Ba1 O9 Ti4 (No. 59); r2SCAN for the defects, against the other code's G0W0 band edges; E_CBM(G0W0) − EF at the n-type doping limit 0.51 eV
La4 O12 Ti3 (No. 148); r2SCAN for the defects, against the other code's G0W0 band edges; E_CBM(G0W0) − EF at the n-type doping limit 0.39 eV